Calculated properties

- monoclinic Mn5CoO12 [C2/m], at T = 600 K: r²SCAN+U+rVV10 median v_g (heat carriers, lowest-κ direction) 1.8 km/s, median relaxation time τ of the heat carriers in the most thermally resistive direction 14 ps
- MgSbAsO6 [P-31c], at 300 K: DFT-r2SCAN median v_g (heat carriers, lowest-κ direction) 2.2 km/s, median relaxation time τ of the heat carriers in the most thermally resistive direction 13 ps
- orthorhombic GeSeS [Pmm2], at T = 600 K: r²SCAN+rVV10 median v_g (heat carriers, lowest-κ direction) 1.2 km/s, median relaxation time τ of the heat carriers in the most thermally resistive direction 12 ps
- rhombohedral AgFeC2O6 [R-3], at T = 300 K: r²SCAN+U median velocity of phonons carrying heat along the best-conducting direction 2.0 km/s, median lifetime of phonons carrying heat along the best-conducting direction 5.5 ps